Computed values

With r2SCAN+rVV10 with HSE06 band edges, we obtain for CeO<sub>2</sub>(110) [Fm-3m]/MgF<sub>2</sub>(100) [P4<sub>2</sub>/mnm] a valence offset (film less substrate) of 5.01 eV and a conduction offset (film less substrate) of -1.14 eV.
With r2SCAN+rVV10 with HSE06 band edges, we obtain for ScF<sub>3</sub>(110) [Pm-3m]/RbTmS<sub>2</sub>(10-14) [R-3m] (remark: 4f levels left out) a valence offset (film less substrate) of -4.72 eV and a conduction offset (film less substrate) of 0.891 eV.
Calculations on Sr<sub>3</sub>SiO(010) [Pnma]/TaON(100) [P2<sub>1</sub>/c] with r2SCAN+rVV10 with HSE06 band edges yield a valence offset (film less substrate) of 2.77 eV and a conduction offset (film less substrate) of 0.378 eV.
Calculations on BaMg<sub>2</sub>Bi<sub>2</sub>(0001) [P-3m1]/CaO(100) [Fm-3m], coincidence cell 2 with r2SCAN+rVV10 with HSE06 band edges yield a valence offset (film less substrate) of 3.87 eV and a conduction offset (film less substrate) of -0.869 eV.
With r2SCAN+rVV10 with HSE06 band edges, we obtain for InGaN<sub>2</sub>(100) [Pmc2<sub>1</sub>] [wurtzite (11-20)]/Si(110) [Fd-3m] a valence offset (film less substrate) of -1.02 eV and a conduction offset (film less substrate) of -0.539 eV.
With r2SCAN+rVV10 with HSE06 band edges, we obtain for R-3 MgTiO3(0001) on Fm-3m GeTe(111), fit 2 a valence offset (film less substrate) of -4.14 eV and a conduction offset (film less substrate) of 0.842 eV.
Calculations on SnO(001) [P4/nmm]/BN(110) [F-43m] with r2SCAN+rVV10 with HSE06 band edges yield a valence offset (film less substrate) of 2.19 eV and a conduction offset (film less substrate) of -3.36 eV.
With r2SCAN+rVV10 with HSE06 band edges, we obtain for I41/a BaWO4(001) on Ia-3 Mg3P2(100) a valence offset (film less substrate) of -3.89 eV and a conduction offset (film less substrate) of 0.0998 eV.
Calculations on HfO<sub>2</sub>(100) [P4<sub>2</sub>/nmc]/ScAlO<sub>3</sub>(100) [Pnma], coincidence cell 2 with r2SCAN+rVV10 with HSE06 band edges yield a valence offset (film less substrate) of 0.911 eV and a conduction offset (film less substrate) of 0.680 eV.
Calculations on GaAs(110) [F-43m]/WSe<sub>2</sub>(0001) [P6<sub>3</sub>/mmc] with r2SCAN+rVV10 with HSE06 band edges yield a valence offset (film less substrate) of -0.0676 eV and a conduction offset (film less substrate) of -0.177 eV.
With r2SCAN+rVV10 with HSE06 band edges, we obtain for MgF<sub>2</sub>(110) [P4<sub>2</sub>/mnm]/InGaSb<sub>2</sub>(100) [P-4m2] [zincblende (110)] a valence offset (film less substrate) of -6.76 eV and a conduction offset (film less substrate) of 2.76 eV.
Calculations on MgSb<sub>2</sub>O<sub>6</sub>(100) [P4<sub>2</sub>/mnm]/Ge(100) [Fd-3m] with r2SCAN+rVV10 with HSE06 band edges yield a valence offset (film less substrate) of -2.60 eV and a conduction offset (film less substrate) of -0.00138 eV.